| Formula | Space group | System | Theory | Remark | Result |
|---|---|---|---|---|---|
| Ti4W3IrSi8 | Pm | +1% [010] uniaxial strain | GGA-PBE | - | electronic density of states near the Fermi level (within about 0.4 eV) 0.608 states/eV per atom |
| Pb3ZrNb2O9 | Cm | - | GGA-PBE | - | electronic density of states near the Fermi level (within about 0.4 eV) 0.297 states/eV per atom |
| chromium diselenide (CrSe2) | Fd-3m | - | LDA (VWN) | - | electronic density of states near the Fermi level (within about 0.4 eV) 0.675 states/eV per atom; spin polarization near EF 68.28 %; largest local magnetic moment (spin contribution) 2.300 Bohr magnetons |
| FeCo3S8 | R-3 | - | GGA-PBE | - | electronic density of states near the Fermi level (within about 0.4 eV) 0.457 states/eV per atom; spin polarization near EF 54.99 %; largest local magnetic moment (spin contribution) 0.841 Bohr magnetons |
| AuFeTe2 | P-3m1 | - | GGA-PBE | - | electronic density of states near the Fermi level (within about 0.4 eV) 0.828 states/eV per atom; largest local magnetic moment (spin contribution) 1.183 Bohr magnetons |
| Ni8As6BiSb | Fmm2 | +3% uniaxial strain along [001], other dimensions held | GGA-PBE | - | electronic density of states near the Fermi level (within about 0.4 eV) 0.638 states/eV per atom; strain energy 6.726 meV atom⁻¹; uniaxial stress (tension positive) 4.489 GPa |
| In3GaN2As2 | P-4m2 | -2% biaxial strain in the (100) plane | PBE+D3 | - | electronic density of states near the Fermi level (within about 0.4 eV) 0.153 states/eV per atom |
| CaCdO2 | Pmma | at the lattice parameters of CaPbO2 | GGA-PBE | doubtful | electronic density of states near the Fermi level (within about 0.4 eV) 0.023 states/eV per atom |
| CoNb3S6 | P6322 | (0001) in-plane biaxial strain of +3%, no out-of-plane cell relaxation | GGA-PBEsol | - | electronic density of states near the Fermi level (within about 0.4 eV) 0.537 states/eV per atom; strain energy 24.12 meV atom⁻¹; mean in-plane stress σ∥ (positive = tensile) 7.812 GPa |
| TiP | Fm-3m | started as rocksalt | AM05 | - | electronic density of states near the Fermi level (within about 0.4 eV) 0.615 states/eV per atom |
| HfTa2Nb3C6 | Cm | +3% equibiaxial strain in (100) | GGA-PBEsol | - | electronic density of states near the Fermi level (within about 0.4 eV) 0.331 states/eV per atom; strain energy 35.81 meV atom⁻¹; mean in-plane stress σ∥ (positive = tensile) 16.67 GPa |
| HfZrN2 | Amm2 | - | PBE+rVV10L | - | electronic density of states near the Fermi level (within about 0.4 eV) 0.250 states/eV per atom |